With HSE06, we obtain for the (Sn_{Ga}–N_{O}) defect complex in monoclinic Ga2O3 (lowest-energy configuration for each charge state) (remark: not checked against measurements) an Ω_rel for q = +1 with EF at the valence-band maximum of 8.3 Å^3 and a ΔV_rel (q = +1, EF = EC) of 15.7 Å^3.
With HSE06, we obtain for an added C atom (bonded to 2 O at 1.34 Å and 1 Si at 1.82 Å; 1.2 Å into the amorphous SiO2 from the interface) at interstitial C (charge -1; spin moment 1 μB; 1.2 Å into the amorphous SiO2 from the interface) in a stack of SiO2 on (1-100)-oriented SiC (4H polytype) (remark: one small model of the interface) a ground-state IAO charge of C of 0.00 e.
Calculations on Li on Al's site in α-Al2O3 (space group R-3c) (charge -1, spin 1/2, about C1 symmetry) with HSE06 yield a total spin population on the Al atoms of -0.02 electrons, a total spin population on the Li atoms of 0.00 electrons and a total spin population on the O atoms of 1.02 electrons.
With r2SCAN, we obtain for an O atom (bonded to 4 Zn at 1.97 to 2.05 Å) in indium zinc oxide (amorphous, 1 In per 5 Zn) (non-defective cell, melt-quench realization 5) (remark: such values missed their lab check; a learned potential made the glass) a C_Q(¹⁷O) of 4.35 MHz and an asymmetry ηQ of the quadrupole coupling tensor of 0.61.